Simulation summary

Formula, Space group, Method, Remark, Highest zone-center phonon frequency [cm⁻¹]
TiNb, "Cmmm, no. 65", DFT (PBE), without LO-TO splitting, 172